First-principles data

[r²SCAN+U] MgNi2O4 (I41/amd), at 300 K: frequency below which phonons contribute 50% of κL = 84 1/cm, frequency below which phonons contribute 90% of κL = 247 1/cm